{"formula": "AlGaNP", "sg": "P3m1", "case": "Pb substitutional on Ga (Pb_Ga), 1 of 9 replaced", "xc": "DFT (LDA)", "remark": "doubtful: it includes the strain energy of another functional's geometry", "substitution energy [eV]": 1.4}
{"formula": "Fe₂NiPt", "sg": "Pmmm", "xc": "WC", "density of states within about 0.2 eV of the Fermi level [states/eV per atom]": 0.625, "mean Fermi velocity [10⁵ m/s]": 4.113, "spin polarisation near the Fermi level [%]": -36.81, "largest spin moment on one atom [μB]": 2.676}
{"formula": "lanthanum hexaboride", "sg": "Pm-3m", "case": "neutral B-site vacancy (V_B), supercell size: 28 atoms, chemical potential limit: La-rich", "xc": "DFT-r2SCAN", "defect formation energy [eV]": 2.8}
{"formula": "L11 NiCu", "sg": "R-3m", "case": "(11-20) surface, 3.7 Å film", "xc": "DFT-PBEsol", "mean distance to the nearest neighbour [Å]": 2.365, "distance between the film's outermost nuclei [Å]": 2.424, "shortest distance between two atoms [Å]": 2.249}